Compound & Symmetry & System & Functional & Remark & Result \\
\hline
hexagonal close-packed osmium & - & - & GGA-PBEsol & - & near-Fermi-level density of states (DOS, window half-width ≈ 0.2 eV) 0.580 states/eV per atom; ⟨v$_F$⟩ 8.055 10⁵ m/s \\
Pb2HfTiO6 & Fm-3m & - & GGA-PBE & - & hole eff. mass (directional harmonic avg.) 0.466 mₑ \\
CdZnS2 & P3m1 & - & HSE06@PBE & - & computed lowest direct bandgap 2.172 eV \\
InSc$_2$N$_3$ & P-3m1 & pressure: 4.5 GPa & MS2 & - & computed energy gap 1.34 eV \\
antiperovskite CdCNi$_3$ & - & - & GGA-PBE & without LO-TO splitting & highest optical phonon frequency at Γ 507 1/cm \\
GaAlO3 & R3c & -2% uniaxial strain along [0001] & GGA-PBE & - & lowest zone-center optical phonon frequency (negative if imaginary) 184.0 1/cm \\
Co$_9$NbTaTi & P4mm & - & GGA-PBEsol & - & enthalpy of formation -0.26 eV atom⁻¹ \\
palmierite-type Nb$_2$Ba$_3$O$_8$ & - & +4.5% strain along the [1-100] axis, no transverse cell relaxation & GGA-PBE & - & computed energy gap 4.39 eV \\
2H-WSe2 & P63/mmc & - & r²SCAN & - & m$_e$* 0.45 mₑ \\
ordered W$_{0.5}$Mo$_{0.5}$ & Cmmm & +2.4% biaxial strain parallel to (100), zero out-of-plane strain & LDA & - & lowest zone-center optical phonon frequency (negative if imaginary) 132.1 1/cm \\
SnMnIn$_2$Te$_4$ & I-42m & - & LAK & - & total magnetic moment per atom 0.00 μB per atom \\
Al$_{13}$Ga$_4$Cr$_4$ & F-43m & - & GGA-PBE & - & atomic volume 16.2 A^3/atom \\